Simulation summary

| crystal | symmetry | system | method | remark | result |
|---|---|---|---|---|---|
| 4H-carborundum | - | hydrogen-hydrogen pair (H_{i}–H_{i}), net spin 1 μB at charge -1 and 0 μB at charge -2 | HISS | one charge is never the lowest (negative U); the pair isn't bound at some charges; such values missed their lab check | vertical emission energy if radiative (electron capture at charge -1) 0.94 eV; vertical photoionization energy (electron release from charge -2) 2.59 eV; vertical emission energy if radiative (hole capture at charge -2) 1.09 eV; vertical photoionization energy (hole release from charge -1) 2.74 eV |
| monoclinic HfO2 | P21/c | interstitial B, net spin 1 μB at charge -2 and 0 μB at charge -3, in a metastable form at charge -2 | DD-r²SCAN | one charge is never the lowest (negative U); the host also self-traps holes; such values missed their lab check | vertical emission energy if radiative (hole capture at charge -3) 4.09 eV; vertical photoionization energy (hole release from charge -2) 5.97 eV |